Computed values

Calculations on polar orthorhombic (Pca21) Hf0.5Zr0.5O2 with Sc on 6.25% of the cation sites and F on 3.12% of the anion sites (stress-free, one quasi-random Hf15Zr15Sc2O62F2 cell, uniform polarization reversal with the polar and spacer layers swapping roles) with r2SCAN+rVV10 (remark: not checked against measurements; another path to the same state is lower) yield a switching barrier Eb of 108.0 meV per formula unit. With r2SCAN+rVV10, we obtain for a free-standing Hf0.5Zr0.5O2 slab (parent phase: polar orthorhombic Pca21, orientation: (101), cation layers: 8) (polar c axis, alternating Hf/Zr planes, 2 × (F⁻ added to the positive face, O → F on the negative face) per 37 Å² surface cell) (remark: not checked against measurements; it may have no barrier to the lower form; only metastable) an interlayer spacing between cation layers 7 and 8 (numbered from the positively polarized surface) of 1.596 Å.